RbTlS (11-20) surface in #156, 8.6 Å film
functional: r2SCAN
EA: 1.60 eV

Zn3Se2Te (100) surface in #119, 4.1 Å film
functional: r2SCAN
E_surf: 0.30 J/m²